With G0W0@ωB97X-D3(BJ)//ωB97X-D3(BJ), we obtain for gaseous Mo(MeCp)(NO) (name: (methylcyclopentadienyl)(nitrosyl)molybdenum) (remark: not checked against measurements; a ground state's spin is unsure) a binding energy of occupied level 1 counted down from the HOMO, degenerate levels counted once of 6.5 eV, a binding energy of occupied level 2 counted down from the HOMO, degenerate levels counted once of 7.3 eV, a binding energy of occupied level 3 counted down from the HOMO, degenerate levels counted once of 7.6 eV, a binding energy of occupied level 4 counted down from the HOMO, degenerate levels counted once of 7.7 eV, a binding energy of occupied level 5 counted down from the HOMO, degenerate levels counted once of 7.9 eV and a binding energy of occupied level 6 counted down from the HOMO, degenerate levels counted once of 9.2 eV.
Calculations on a fluorine atom occupying an oxygen lattice site complexed with a scandium atom occupying a hafnium lattice site in ordered Hf<sub>0.5</sub>Zr<sub>0.5</sub>O<sub>2</sub> (space group Pc) (polar orthorhombic phase, Hf and Zr in alternate (001) planes, charge -2, on the O site with 2 Zr at 2.04 to 2.16 Å and 1 Hf at 2.13 Å) with r2SCAN meta-GGA (remark: such values missed their lab check) yield an initial-state O 1s core-level binding energy shift relative to the pristine crystal for an atom 3.2 Å from the defect center (higher value of 2 inequivalent site types at that distance) of -0.19 eV, a ΔE<sub>B</sub>(O 1s) w.r.t. perfect bulk (initial-state approx., 1 atom, 3.3 Å from defect center) of -0.16 eV, a ΔE<sub>B</sub>(O 1s) w.r.t. perfect bulk (initial-state approx., 1 atom, 3.6 Å from defect center) of -0.21 eV, an O 1s binding-energy shift from the defect-free crystal in the initial-state approximation (average of 2 atoms 3.8 Å from the defect center) of -0.34 eV and a ΔE<sub>B</sub>(O 1s) w.r.t. perfect bulk (initial-state approx., 1 atom, 5.8 Å from defect center) of -0.42 eV.
Calculations on a lanthanum atom occupying a hafnium lattice site complexed with the copper interstitial in baddeleyite-type HfO<sub>2</sub> (charge +1, spin 1/2, about C1 symmetry, nucleus: O with 1 Cu at 1.91 Å, 2 Hf at 2.14 to 2.15 Å and 1 La at 2.42 Å, 1.91 Å from the atom with the most spin) with HSE06 hybrid DFT yield a ¹⁷O HFC principal value A<sub>ii</sub> (lowest in magnitude) of -13.3 MHz, a ¹⁷O principal hyperfine coupling constant (middle by magnitude) of -13.4 MHz, a largest-magnitude principal value of the ¹⁷O hyperfine tensor of -62.7 MHz and a core contribution to the ¹⁷O Fermi contact term of 13.1 MHz.
Calculations on PtO(CH<sub>2</sub>CHCH<sub>2</sub>)* dissociation to Pt(CH<sub>2</sub>CHCH<sub>2</sub>)* + O* at the (111) surface of platinum with rev-vdW-DF2 (remark: this method missed its lab check) yield an activation barrier relative to the adsorbed reactant of 0.02 eV.
Calculations on a C atom (in C8H18N2W; bonded to 3 H and C; one of 6 alike) of the adsorbed product of the step O-H* + O-W(NtBu)2(NMe2)* → (O)2W(NtBu)2* + HNMe2 (earlier: W(NtBu)2(NMe2)2 binds at O-H and loses NMe2 as HNMe2) on a-InGaZnO<sub>4</sub> (6.9 OH/nm²) (coverage 0.86 per nm²) with r2SCAN ΔSCF on r2SCAN+rVV10 geometries (remark: its lab check passed, but had no case like this; one small patch, and a learned potential made the glass; the surface is metastable, as it has a lower form; the product may have lower forms) yield a C 1s core-level binding energy (CLBE, from the surface's pre-adsorption vacuum level, aligned to one measured peak) of 289.66 eV.
Calculations on *NiHCl → *NiCl + *H on NiAl(100) (Al-terminated) with harmonic transition-state theory on r2SCAN+rVV10//rev-vdW-DF2 (remark: the same calculation in rev-vdW-DF2 missed its lab check on barriers) yield a log10 of the forward rate constant in s⁻¹ at 200 °C of 5.8, a log10 of the forward rate constant in s⁻¹ at 300 °C of 7.2, a log10 of the forward rate constant in s⁻¹ at 400 °C of 8.1 and a 300 °C reverse rate constant per site at unit coverages, log10(k/s⁻¹) of 9.2.
Calculations on an In atom (bonded to 6 O at 2.12 to 2.31 Å) in amorphous In-Ga-Zn oxide (In:Ga:Zn = 2:1:3) (defect-free, quenched sample 4) with r2SCAN with semicore states (remark: such values missed their lab check, which had only other elements; a learned potential made the glass; the sign means little, as η is near 1) yield a ¹¹⁵In NMR quadrupolar coupling parameter C_Q of 188 MHz.
Calculations on single C atom on free-standing 1L h-BN with a 5-7-7-5 Stone–Wales defect (the relaxed defect's two sides differ, and one is called the upper, where it lands from below) with rev-vdW-DF2 on r2SCAN+rVV10 geometries (remark: bonds of the sheet break open; the atom heals the defect) yield a net spin magnetisation of 2 μB.
With TASK, we obtain for oxygen vacancy with incorporated nitrogen near the interface between amorphous HfO<sub>2</sub> and the amorphous Al<sub>2</sub>O<sub>3</sub> beneath it (0.1 Å into the amorphous Al2O3 from interface 1) (remark: one site in one model; a metastable level in HSE06; the glass itself may hold the carrier; the defect moves or rebonds away from this site; includes a wider rearrangement of the stack; an unsure charge correction; its depth differs with its charge; the same calculation in HSE06 missed its lab check) a (+4/+3) charge transition level above the VBM of amorphous HfO<sub>2</sub> of 0.56 eV.
With DFT (PBEsol), we obtain for the band of the O-H stretch of hydrogen-bonded OH bonded to Hf and Si (one mode per cell) at the reacting site before the step O-HfI3* + H → O-HfI2* + HI (earlier: HfI4 binds at O-H and loses I as HI) on SiO<sub>2</sub>(101) (α-cristobalite, 4.9 single silanols/nm²) (1.6 nm² cell) an average bond length for the stretching mode of 1.002 Å.
Calculations on SiH<sub>4</sub> on acac-precovered Ir(211) (1.6 acac/nm²) (1.82 nm² cell, acac: acetylacetonate) with rev-vdW-DF2 (remark: the layer rearranges into a lower form than its reference; it may split as it lands; the search may have missed a lower arrangement of the layer) yield a net atoms-in-molecules (AIM) charge of the adsorbate of 0.01 e, a Δφ on adsorption of 0.07 eV and a highest harmonic vibrational frequency of the adsorbate of 2191 cm⁻¹.
With harmonic transition-state theory on rev-vdW-DF2, we obtain for the reaction CH3CH2OH* → CH2CH2OH* + H* on Ru(0001) precovered with 2.5 acac per nm² (1.59 nm² cell, acac: acetylacetonate) (remark: this method missed its lab check on clean surfaces' barriers; any barrier to entering the layer is left out) a log10 of the reactive sticking coefficient at 300 °C, neglecting site blocking by the layer of -3.2.
Calculations on the dissociation of adsorbed CH<sub>3</sub>CH(CH<sub>3</sub>)NCCH<sub>3</sub> into adsorbed CH<sub>3</sub>CH(CH<sub>2</sub>)NCCH<sub>3</sub> and H on the Co/Si-terminated CoSi<sub>2</sub>(110) surface with harmonic transition-state theory on r2SCAN+rVV10//rev-vdW-DF2 (remark: the same calculation in rev-vdW-DF2 missed its lab check on barriers) yield a log10 of the forward rate constant in s⁻¹ at 200 °C of 5.2, a log10 of the forward rate constant in s⁻¹ at 300 °C of 6.5, a log10 of the forward rate constant in s⁻¹ at 400 °C of 7.5 and a 300 °C reverse rate constant per site at unit coverages, log10(k/s⁻¹) of 7.1.
Calculations on the gas-phase abstraction RhF6 + GeH3 → RhF5 + GeH3F with PBE0-D3(BJ)//ωB97X-D3(BJ) (remark: the same calculation in ωB97M-V missed its lab check on transition metals' reaction enthalpies) yield a ΔH of reaction at 298 K of -332.5 kJ mol⁻¹.
With rev-vdW-DF2, we obtain for the band of the symmetric C-H stretch of CH3 bonded to N (2 modes per cell) at the reacting site after the step SiMe3(NMe2) → SiMe3* + NMe2* on clean GaAs(110) (1.4 nm² cell) (remark: the product may have lower forms) an average bond length for the stretching mode of 1.112 Å.
With r2SCAN meta-GGA, we obtain for a Ga atom (bonded to 4 O; to 6 O without the defect; 2.57 Å from the defect) at an O vacancy holding one H (charge +1; as H on metal; the missing O was bonded to 1 In, 2 Ga and 1 Zn; nearest metals Ga at 1.9 Å, In at 2.4 Å, Zn at 2.5 Å, Ga at 2.6 Å and Ga at 3.5 Å) in a-InGaZnO (In:Ga:Zn = 3:2:1) (remark: not checked against measurements; a learned potential made the glass; without the cell's charged background, about 0.2 eV higher per unit of positive charge; with the core hole its sign may differ) an initial-state Ga 1s core-level shift (CLS) from the mean Ga binding energy in the defect-free film of 0.56 eV and a Ga 1s binding energy shift without final-state effects, relative to the same atom in the absence of the defect of 0.34 eV.